Computed values

Mn4CoPd15 [P4/mmm] (on the lattice of Mn4CoNi15) was studied in GGA-PBEsol, where its magnetic moment per atom equals 0.89 Bohr magnetons per atom. Within DFT-LDA, W2VS5Te [P3m1] is found to have a magnetic moment per atom of 0.04 Bohr magnetons per atom. SrV2MoO8 [C2/m] (-1.5% (010) biaxial strain) was studied in GGA-PBEsol, where its magnetic moment per atom equals 0.13 Bohr magnetons per atom. Within GGA-PBEsol, Ir4Mn [C2/m] (P = 8 GPa) is found to have a magnetic moment per atom of 0.00 Bohr magnetons per atom. Within PBEsol+SOC, FePt4Zn [P4/mmm] is found to have a magnetic moment per atom of 0.58 Bohr magnetons per atom. Fe2CoNiGe8 [Immm] (-1.6% (010) biaxial strain) was studied in AM05, where its magnetic moment per atom equals 0.08 Bohr magnetons per atom. Within optPBE-vdW, Nb2VSe4Te2 [P3m1] is found to have a magnetic moment per atom of 0.12 Bohr magnetons per atom. Pt3Mn4 [R3] (P = 5 GPa) was studied in r²SCAN (remark: not the ground state), where its magnetic moment per atom equals 2.36 Bohr magnetons per atom.